Calculated properties

When diffusion of interstitial Cl in tantalum mononitride (P-6m2, no. 187) (Cl replacing N at rest, the N atom expelled, slowest in-plane direction of (001)) is calculated with r2SCAN + harmonic transition-state theory (remark: not checked against measurements; the small cell strains the interstitial, raising its energy; the small cell strains the saddle, raising its energy; a lower path may have been missed; most of the impurity would be trapped at vacancies, so a measured diffusivity would be lower; reaching this path from the most stable site may cost more), the log10 of the diffusivity in m²/s (100 °C) is -68.6, the log10 of the diffusivity in m²/s (400 °C) is -41.0, the log10 of the diffusivity in m²/s (800 °C) is -28.2, the activation energy of diffusion (Arrhenius slope at 400 °C) is 4.59 eV and the log10 of the diffusion prefactor D0 in m²/s (400 °C) is -6.6.
When diffusion of interstitial F in titanium monocarbide (Fm-3m, no. 225) (in its equilibrium configuration F kicks out a host C atom and occupies its site) is calculated with r2SCAN+rVV10 + harmonic transition-state theory on rescaled r2SCAN geometries and vibrations (remark: not checked against measurements; one saddle of the network is mostly a move of host atoms, with an assumed prefactor; a lower path may have been missed; most of the impurity would be trapped at vacancies, so a measured diffusivity would be lower), the log10 of the diffusivity in m²/s (100 °C) is -70.8, the log10 of the diffusivity in m²/s (400 °C) is -42.4, the log10 of the diffusivity in m²/s (800 °C) is -28.9, the activation energy of diffusion (Arrhenius slope at 400 °C) is 4.80 eV and the log10 of the diffusion prefactor D0 in m²/s (400 °C) is -6.4.
When S migration by the interstitial mechanism in TaSi2 (P6222) (at rest S takes a site of Si and pushes that atom out, in the slowest direction, within the (001) plane) is calculated with RPBE + harmonic transition-state theory on rescaled r2SCAN geometries and vibrations (remark: not checked against measurements; one saddle of the network is mostly a move of host atoms, with an assumed prefactor; most of the impurity would be trapped at vacancies, so a measured diffusivity would be lower; reaching this path from the most stable site may cost more), the log10 of the diffusivity in m²/s (100 °C) is -15.5, the log10 of the diffusivity in m²/s (400 °C) is -11.9, the log10 of the diffusivity in m²/s (800 °C) is -10.2, the activation energy of diffusion (Arrhenius slope at 400 °C) is 0.60 eV and the log10 of the diffusion prefactor D0 in m²/s (400 °C) is -7.4.
We ran r2SCAN + harmonic transition-state theory on diffusion of interstitial I in trinickel aluminide (Pm-3m, no. 221) (in its equilibrium configuration I kicks out a host Al atom and occupies its site) (remark: not checked against measurements; run without spin, though r2SCAN would give the crystal moments; the lowest interstitial has a host atom off its site, which may take a high barrier to reach; in the undisturbed crystal it would dissolve less, bind to vacancies much more strongly and perhaps move faster; the small cell strains the interstitial, raising its energy; the small cell strains the saddle, raising its energy; one saddle of the network is mostly a move of host atoms, with an assumed prefactor; most of the impurity would be trapped at vacancies, so a measured diffusivity would be lower; reaching this path from the most stable site may cost more) and found that its log10 of the diffusivity in m²/s (100 °C) is -25.9, its log10 of the diffusivity in m²/s (400 °C) is -18.0, its log10 of the diffusivity in m²/s (800 °C) is -14.5, its activation energy of diffusion (Arrhenius slope at 400 °C) is 1.29 eV and its log10 of the diffusion prefactor D0 in m²/s (400 °C) is -8.3.